According to SevenNet-l3i5 (machine-learned potential), Pt3AuZn4 (P4/mmm) has a minimum optical phonon frequency ω_min at the Γ point (imaginary modes negative) of 30.47 cm⁻¹. At the HSE06 level, a substitutional Sb impurity at the Te site (Sb_Te) (site 2 of 8) in ordered Mg0.125Cd0.875Te (R3m) (1 in 24) shows a calculated E_gap (HOMO-LUMO) of 0.000 eV.